DFT results

According to DFT-r2SCAN, Fe3CoNi2Zn2N2 (Fmmm) has a density of 7.783 g/cm³, a mean distance to the nearest neighbour of 2.037 Å, a lattice constant a of 7.511 Å, a lattice constant b of 7.527 Å, a lattice constant c of 7.588 Å and a mean distance from Fe to its 2 nearest neighbours of 1.883 Å. At the DFT-PBEsol level, InAlTe2 (I4/mcm) shows a density of 5.700 g/cm³, a mean distance to the nearest neighbour of 2.822 Å, a lattice constant a of 8.324 Å, a lattice constant c of 6.676 Å and a mean distance from the Te site to its 2 nearest neighbours of 2.649 Å.